compound  case  theory  remark  result
polar orthorhombic (Pca21) HfO2 with La on 6.25% of the cation sites and Nb on 6.25% of the cation sites  (001) film at -2% biaxial strain, one quasi-random Hf28La2Nb2O64 cell, uniform polarization reversal through the tetragonal structure  DFT (LDA)  not checked against measurements  barrier height for polarization switching 46.4 meV per formula unit; relative energy of the reversed state (initial state = 0, dopants not redistributed) -6.7 meV per formula unit; ½ΔP on switching, c-axis component 59.3 μC/cm2
wurtzite AlN with 12.5% Li and 12.5% Ta on the cation sublattice  zero stress, one Al36Li6Ta6N48 SQS supercell, best unconstrained minimum-energy path found for switching 48 f.u.  DFT (LDA)  not checked against measurements  barrier height for polarization switching 10.5 meV per formula unit
polar o-HfO2 co-doped on the cation sublattice with Y (6.25%) and Ta (6.25%)  ε = +2% (biaxial), (001) film, Hf28Y2Ta2O64 SQS supercell, uniform P reversal, oxygen moving across the cation planes via a Pbcm structure  DFT (LDA)  not checked against measurements  barrier height for polarization switching 155.3 meV per formula unit; relative energy of the reversed state (initial state = 0, dopants not redistributed) 0.0 meV per formula unit; ½ΔP on switching, c-axis component 68.8 μC/cm2
Pca2₁ Hf0.75Zr0.25O2 with 12.5% Sc on cation sites, compensated by vacancies on 3.12% of O sites  fully relaxed at zero stress, one Hf21Zr7Sc4O62 special quasirandom structure, uniform switching path that exchanges the polar and spacer layers  DFT (LDA)  not checked against measurements  barrier height for polarization switching 40.8 meV per formula unit; relative energy of the reversed state (initial state = 0, dopants not redistributed) 33.2 meV per formula unit; ½ΔP on switching, c-axis component 40.9 μC/cm2
Pca2₁ HfO2 with 6.25% La on cation sites, compensated by vacancies on 1.56% of O sites  -3% biaxially strained (111) film, disorder represented by a single Hf30La2O63 SQS, concerted polarization flip, polar and spacer layers exchanging roles  DFT (LDA)  not checked against measurements  barrier height for polarization switching 54.6 meV per formula unit; relative energy of the reversed state (initial state = 0, dopants not redistributed) 35.6 meV per formula unit; ½ΔP on switching, c-axis component 54.8 μC/cm2
wurtzite AlN with 8.33% Mg and 8.33% Si on the cation sublattice  (0001) thin film, in-plane biaxial strain 0%, one Al40Mg4Si4N48 quasirandom supercell, homogeneous ferroelectric switching along the path through the planar h-BN-like configuration  DFT-r2SCAN  not checked against measurements  barrier height for polarization switching 426.4 meV per formula unit; relative energy of the reversed state (initial state = 0, dopants not redistributed) 2.1 meV per formula unit; ½ΔP on switching, c-axis component 135.0 μC/cm2
polar orthorhombic (Pca21) Hf0.5Zr0.5O2 with La on 6.25% of the cation sites and P on 6.25% of the cation sites  stress-free, one quasi-random Hf14Zr14La2P2O64 cell, lowest unconstrained path found for polarization reversal in 32 formula units  DFT-PBEsol  not checked against measurements; the polar phase is strongly distorted; a more distorted form of the stress-free polar phase is lower; the path passes a structure below both polar states; its saddle is one of uniform reversal  barrier height for polarization switching 4.4 meV per formula unit
Pca2₁ HfO2 with 6.25% Y on cation sites, compensated by vacancies on 1.56% of O sites  (001) film under -2% biaxial strain, one quasirandom Hf30Y2O63 supercell, lowest of the unconstrained polarization-reversal paths found, 32 f.u. reversed  DFT (LDA)  not checked against measurements; the path passes a structure below both polar states  barrier height for polarization switching 31.4 meV per formula unit